crystal  symmetry  system  theory  remark  result
HfTi4N5  I4/m  -2.4% axial strain along [100] at fixed cross-section  PET-OMat-S (machine-learned potential)  -  strain energy Es 9.612 meV/atom; tension-positive uniaxial stress -13.31 GPa
TiW  Cmmm  sheared by +1.2% between the [010] and [100] axes  PET-MAD-S 1.6 (machine-learned potential)  without LO-TO splitting  highest phonon wavenumber at q = 0 (without LO–TO splitting) 226 cm^-1
Sn2GeSi5  R3m  -  GFN1-xTB (tight binding)  -  lowest Γ-point phonon frequency excluding acoustic modes (imaginary reported as negative) 24.82 cm^-1
Li2TaNbO6  P4/m  P = 10 GPa  DFT-PBE  -  electron effective mass 0.46 m_e